Computed values

| Compound | Case | Method | Remark | Result |
|---|---|---|---|---|
| boron outdiffusion at silicon-terminated tetragonal WSi2(112) | 1.2 B atoms/nm², from the lowest-energy site at a depth of 2.15–4.3 Å to the lowest-energy site within 2.15 Å below the surface | RPBE on rescaled rev-vdW-DF2 geometries | not checked against measurements; a lower route may have been missed; the saddle leads to a state with a displaced host atom | overall classical barrier height (ZPE excluded) 0.88 eV |
| inward F diffusion at stepped Mo(321) | θ_F = 10.8 nm⁻² (6 atoms/cell), least-bound atom, IS: lowest subsurface minimum at depth ≤ 2.15 Å, FS: lowest minimum at depth 2.15–4.3 Å, rest of the adlayer still adsorbed | RPBE on rescaled rev-vdW-DF2 geometries | not checked against measurements | overall classical barrier height (ZPE excluded) 0.71 eV |
| 2×1-reconstructed Ge(100) with each dimer atom terminated by one H | reaction Ge-H* + Ti(OiPr)4 → Ge-Ti(OiPr)3* + iPrOH (ligand exchange on a hydrogen-ended surface), 1.28 nm² surface cell | RPBE//r2SCAN+rVV10 | not checked against measurements; the saddle may be that of another motion | max(Ej − Ei) over all states i and later states j of the reaction path, including the desorbed state 1.37 eV |
| inward B diffusion at stepped Rh(211) | 1.4 B atoms per nm², from the lowest-energy adsorption site to the lowest-energy subsurface site at depth ≤ 2.15 Å | r2SCAN+rVV10 on rescaled rev-vdW-DF2 geometries | not checked against measurements; the slab may have a lower magnetic state | overall classical barrier height (ZPE excluded) 1.21 eV |
| outward transport of hydrogen atoms at the NiAl (100) facet terminated by aluminum | 1.5 H atoms/nm², from the lowest-energy site at a depth of 2.15–4.3 Å to the lowest-energy site within 2.15 Å below the surface | BEEF-vdW on rescaled rev-vdW-DF2 geometries | not checked against measurements | overall classical barrier height (ZPE excluded) 0.41 eV |
| fluorinated wurtzite ZnO(10-10), with 11.9 F per nm² | ligand transfer F* + SiCl(CH3)3 → Cl* + SiF(CH3)3, which hands Cl to a top Zn atom (originally bonded to 4 F and 1 O), 1.34 nm² cell | r2SCAN+rVV10 | this method missed its lab check on barriers; a more strongly bound state lies off this path; the surface is metastable, as it has a lower form | largest cumulative energy rise from any state to a later one on the reaction and desorption pathway 0.65 eV |
| H-terminated Si(110) (one H per surface Si atom) | etch step (*Si)(*SiH)2Si• + F2(g) → (*Si)(*SiH)2SiF + F(g) (the dangling bond taking F from F2), 1.25 nm² surface cell | r2SCAN+rVV10 | this method missed its lab check on barriers; no saddle was found; other bonds change too; semilocal DFT tends to lower or remove radicals' barriers | max(E_later − E_earlier) over all pairs of states on the reaction pathway, desorption included 3.67 eV |
| hydroxylated hexagonal La2O3(0001), with 10.0 OH per nm² | reaction O-H* + O-Zr(C5H5)(NMe2)2* → (O)2Zr(C5H5)(NMe2)* + HNMe2 (later ligand exchange; following O-H* + ZrCp(NMe2)3 → O-Zr(C5H5)(NMe2)2* + HNMe2; the grafted Zr is bonded to one O and one OH of the surface), 1.20 nm² cell | RPBE//r2SCAN+rVV10 | r2SCAN+rVV10 missed its lab check on barriers; may be largely strain; other bonds change too; the path ends above the lowest product, and the step's own rise may be far lower | max(Ej − Ei) over all states i and later states j of the reaction path, including the desorbed state 0.46 eV |
| Cl ingress at the Si-terminated (011) face of IrSi | b < a < c, 1.3 Cl/nm², surface to ≤ 2.15 Å subsurface, most stable sites | r2SCAN+rVV10 on rescaled rev-vdW-DF2 geometries | not checked against measurements; a whole plane shifted sideways, so it may depend on the slab's size; the saddle leads to a state with a displaced host atom | overall classical barrier height (ZPE excluded) 7.45 eV |
| S penetration into W(100) | sulfur at 1.2 atoms/nm², surface-to-subsurface, from the lowest-energy surface site to the lowest-energy site 2.15–4.3 Å deep | BEEF-vdW on rescaled rev-vdW-DF2 geometries | not checked against measurements; the saddle leads to a state with a displaced host atom | overall classical barrier height (ZPE excluded) 6.59 eV |
| near-surface diffusion of B deeper into Si/Ti-terminated TiSi(210) | axes b < c < a, 1.0 B atoms/nm², from its most stable site up to 2.15 Å deep to that 2.15 to 4.3 Å deep | rev-vdW-DF2 | not checked against measurements; run without spin, though it may be magnetic; a host atom moved far off its site | overall classical barrier height (ZPE excluded) 2.87 eV; zero-point vibrational energy (ZPVE) correction to the barrier height 0.01 eV; attempt frequency ν0 (T = 300 °C) 4.7e+12 s⁻¹ |
| α-AlF3(01-12) at the hexacoordinated surface site | ligand transfer F* + Zn(CH3)2 → CH3* + ZnF(CH3), which hands CH3 to a top Al atom (originally bonded to 6 F), 1.92 nm² surface cell | HSE06-D3(BJ)//r2SCAN+rVV10 | r2SCAN+rVV10 missed its lab check on barriers; a higher saddle may lie on the way; a lower path may exist; a more strongly bound state lies off this path; the barrier may be largely the molecule's release from another site; the saddle may be that of another motion | largest cumulative energy rise from any state to a later one on the reaction and desorption pathway 2.13 eV |